With PBE, we obtain for AlN in P6_3/mmc (started as NiAs type) an ε(0) of 18.6. Measurements on AlN (phase not stated) find a static permittivity of 9 (gate dielectric).
With PBEsol, we obtain for InBN2 in P3m1 (remark: doubtful) an ε(0) of 24.3.
With PBEsol, we obtain for Al5P4As in I-4 (-3% biaxial strain in the (001) plane) an ε(0) of 10.7.
Calculations on rock-salt NaBr with LDA yield an ε(0) of 6.0. In experiments on it, the static permittivity is 5.99 (bulk).
Calculations on YLuO3 in P3m1 with PBE yield an ε(0) of 21.3.
Calculations on baddeleyite-type HfO2 (at 6 GPa) with PBEsol yield an ε(0) of 16.8. In experiments on HfO2 (monoclinic, P21/c) at ambient pressure, the static permittivity is 18 (298 K, approximate).
Calculations on BaSrO2 in R-3m with PBEsol+D3(BJ) yield an ε(0) of 31.9.
With r2SCAN, we obtain for MgS2 in R-3m (started as C2/m) an ε(0) of 8.3.
Calculations on hexagonal ZnTe in P6_3mc with PBEsol (remark: doubtful) yield an ε(0) of 10.9. In experiments on ZnTe (zincblende, F-43m), the static permittivity is 10.4.
With PBEsol, we obtain for cubic CdF2 (-3.6% biaxial strain in the (001) plane) an ε(0) of 7.8. When unstrained CdF2 (Fm-3m) is measured, the static permittivity is 8.33 (300 K, 100 kHz to 10 MHz).
Calculations on HgMg3S3Se in P3m1 with PBEsol (remark: doubtful) yield an ε(0) of 9.3.
With PBEsol, we obtain for tetragonal PbTiO3 in P4mm (+3% biaxial strain in the (001) plane, other dimensions held) an ε(0) of 171.0. In experiments on unstrained PbTiO3 (P4mm), the static permittivity is 200 (ceramic, approximate).
With PBEsol, we obtain for LaLuO3 in P3m1 (on the lattice of YLuO3) an ε(0) of 15.9. Experimentally, unstrained LaLuO3 (perovskite, Pnma) has a static permittivity of 22 (single crystal).
With PBEsol, we obtain for Na2HCl in R-3m (+3% biaxial strain in the (0001) plane, other dimensions held) an ε(0) of 11.3.
With PBEsol, we obtain for GaAl3N4 in Pm (+2% biaxial strain in the (010) plane, other dimensions held) an ε(0) of 9.6.
With PBE, we obtain for Cs2AgScCl6 in Fm-3m an ε(0) of 11.8.